1. O vacancy with 2 N in place of 2 O beside it near the interface of SiO2 on the polar faces of GaN, 0.7 Å into the amorphous SiO2 from interface 1, the Ga face, (0001), of GaN against SiO2: HSE06 (remark: one site in one model; the defect moves or rebonds away from this site; this method missed its lab check) isotropic Ga-69 hyperfine coupling of the atom with the most spin (charge state -1) 3063.3 MHz
2. an As vacancy near the interface of Al2O3 on As-terminated In0.5Ga0.5As(001), 6.8 Å into the In0.5Ga0.5As from interface 1, the upper As-terminated (001) face of In0.5Ga0.5As against Al2O3, at a site bonded to 2 Ga + 2 In: HSE06 (remark: one site in one model; this method missed its lab check) isotropic Ga-69 hyperfine coupling of the atom with the most spin (charge state -2) 812.2 MHz
3. N vacancy with added H and F near the interface of Si3N4 on the polar faces of GaN, 1.4 Å into the GaN from interface 1, the Ga face, (0001), of GaN against Si3N4: HSE06 (remark: one site in one model; this method missed its lab check) isotropic Ga-69 hyperfine coupling of the atom with the most spin (charge state +2) 2700.7 MHz
4. near-interfacial nitrogen vacancy in the Al2O3/Al0.25Ga0.75N(0001) system, 3.5 Å into the Al0.25Ga0.75N from interface 2, the N face, (000-1), of Al0.25Ga0.75N against Al2O3, at a site bonded to 4 Ga: HSE06 (remark: one site in one model; this method missed its lab check) isotropic Ga-69 hyperfine coupling of the atom with the most spin (charge state +2) 199.4 MHz